First-principles data

Pt3Al in Pm-3m / DFT-LDA / average volume per atom 14 Å³/atom